Simulation summary

* Bi₂CuSe₄O₁₂ (space group #14): hybrid DFT (HSE06) magnitude of the largest Cu magnetic moment within atomic spheres 0.75 μB